Simulation summary

Q: What does r2SCAN+rVV10 give for bilayer ZnCl2 of CdI2 type with parallel layers in AbC/BcA stacking (stacking listed bottom to top, anions in uppercase) (remark: not checked against measurements)?
A: The bilayer energy minus that of the AbC AbC stacking sequence is -0.43 meV per unit cell.